Calculated properties

Calculations on Cu3GeO4 (Pmn21) with PBEsol yield a magnetic moment of 0.12 μ_B/atom.
With PBEsol, we obtain for the Mn5ZnGa2 (1 0 0) surface (I4/mmm, No. 139) (5.6 Å slab) (remark: doubtful: the cells may be in different spin or electronic states, so their differences needn't come from the stated change) a magnetic moment of 1.11 μ_B/atom.
With rVV10, we obtain for a 2D sheet of NpOI (P4/nmm, No. 129) (N = 2 layers) a magnetic moment of 1.33 μ_B/atom.
Calculations on the Fe11Si (0 1 0) surface (Cmmm, No. 65) (5.9 Å slab) with HSE06 yield a magnetic moment of 2.57 μ_B/atom.
Calculations on the BaCo2F6 (11-20) surface (P-31m, No. 162) (10.6 Å slab) with HISS yield a magnetic moment of 0.67 μ_B/atom.
Calculations on the Fe4Pt3Ni (1 1 0) surface (P4/mmm, No. 123) (9.4 Å slab) with LDA yield a magnetic moment of 1.67 μ_B/atom.
With TASK, we obtain for the Hf2CrIn (1 1 0) surface (P4/mmm, No. 123) (11.5 Å slab) a magnetic moment of 0.35 μ_B/atom.
Calculations on the K2IrO4 (0 0 1) surface (C2/m, No. 12) (11.6 Å slab) with r²SCAN yield a magnetic moment of 0.14 μ_B/atom.
Calculations on Ta2Co6B (Fm-3m, No. 225) with SOGGA yield a magnetic moment of 0.09 μ_B/atom.
With vdW-DF2, we obtain for MnPd2Ga (I4/mmm, No. 139) a magnetic moment of 1.00 μ_B/atom.
Calculations on the FrMnBr3 (10-10) surface (P6_3/mmc, No. 194) (13.2 Å slab) with HSE12s (remark: not the ground state) yield a magnetic moment of 1.00 μ_B/atom.
With LDA, we obtain for the MnBiS2Cl (0 1 0) surface (Pnma, No. 62) (3.8 Å slab) (remark: not the ground state) a magnetic moment of 1.00 μ_B/atom.
Calculations on Np2Ni2In (P4/mbm) with PBEsol+SOC (remark: not the ground state) yield a magnetic moment of 1.22 μ_B/atom.
Calculations on Co3Zn (P4/mmm, No. 123) with PBEsol yield a magnetic moment of 1.08 μ_B/atom.
Calculations on the L10 NiFe (1 1 0) surface (P4/mmm, No. 123) (3.5 Å slab) with r2SCAN+rVV10 yield a magnetic moment of 1.91 μ_B/atom.
Calculations on the CrSbS3 (0 0 1) surface (Pnma, No. 62) (12.5 Å slab) with r²SCAN yield a magnetic moment of 0.60 μ_B/atom.
Calculations on the SrCuMnGe2 (1 0 0) surface (I-4m2, No. 119) (8.4 Å slab) with HSE06 yield a magnetic moment of 0.80 μ_B/atom.
Calculations on the Nb2VSe4 (0 1 0) surface (C2/m, No. 12) (3.4 Å slab) with LDA (remark: not the ground state) yield a magnetic moment of 0.39 μ_B/atom.
Calculations on Nb4Co3Ni5 (Amm2) with r²SCAN yield a magnetic moment of 0.32 μ_B/atom.
With PBEsol, we obtain for a (100) film of FeSb2O6 (about 9 Å thick, with S for the outermost O) a magnetic moment of 0.44 μ_B/atom.
With PBEsol+SOC, we obtain for the LiOsF6 (10-10) surface (R-3, No. 148) (4.6 Å slab) a magnetic moment of 0.35 μ_B/atom.
Calculations on a slab cut parallel to the (100) plane of Ta6Ru5Rh (thickness ≈ 12 Å, indexed as {110} in the underlying tetragonal cell, Mn substituted for the outermost Ru) with HSE06 yield a magnetic moment of 0.49 μ_B/atom.
Calculations on a slab cut parallel to the (110) plane of Fe4PtNi (~8 Å thick, indexed on the ordered crystal's axes) with HSE06 yield a magnetic moment of 2.29 μ_B/atom.
Calculations on Ta3VPt8Ni4 (I222, No. 23) with PBEsol yield a magnetic moment of 0.01 μ_B/atom.
Calculations on the Fe2Ni5 (1 0 0) surface (C2/c, No. 15) (10.9 Å slab) with HSE06 yield a magnetic moment of 1.51 μ_B/atom.
With r²SCAN, we obtain for the Fe2Al (1 1 0) surface (I4_1/amd, No. 141) (3.8 Å slab) a magnetic moment of 1.83 μ_B/atom.
With PBEsol, we obtain for Mn2Co3PtNi2 (Cmmm, No. 65) a magnetic moment of 1.07 μ_B/atom.
Calculations on DyRu2Si2 (Fmmm) with PBEsol yield a magnetic moment of 0.96 μ_B/atom.
With WC, we obtain for YNpSb2 (P4/mmm, No. 123) a magnetic moment of 0.98 μ_B/atom.
Calculations on the IrCo8 (0 0 1) surface (I4/mmm, No. 139) (5.3 Å slab) with PBEsol yield a magnetic moment of 1.71 μ_B/atom.
With SOGGA, we obtain for Ce4Cu4O4TeS3 (I4mm, No. 107) a magnetic moment of 0.25 μ_B/atom.
With r²SCAN, we obtain for the Mo2VO6 (0 0 1) surface (P4_2/mnm, No. 136) (4.2 Å slab) a magnetic moment of 0.33 μ_B/atom.